compound & symmetry & case & theory & remark & result \\
\hline
MoRuAl (110) surface & I4mm, No. 107 & 8.3 Å film & HSE12s & doubtful: it includes the strain energy of another functional's geometry & surface energy 2.69 J/m2 \\
FrPbF₃ & R3c, No. 161 & point defect In_Pb, 1 in 6 & DD-r2SCANH & doubtful & computed widest gap near the Fermi level 2.532 eV \\
NaBa₃Ru₂O₉ & P3̄m1, No. 164 & neutral point defect Cᵢ, 30-atom cell & r²SCAN & - & largest shift of a host atom 0.669 Å \\
Ba₂Sr₃InGa₅ & P6̄m2, No. 187 & point defect Zn_Ga (3-fold site), 1 in 20 & r²SCAN & - & density of states within about 0.4 eV of the Fermi level 0.539 states/eV per atom \\